First-principles data

* Fm-3m Cu(100) on I41md NbAs(001): r²SCAN+rVV10 (remark: the work of separation and contact potential missed their lab checks) work of separation 2.51 J/m², shortest distance across 2.47 Å, contact potential 0.21 eV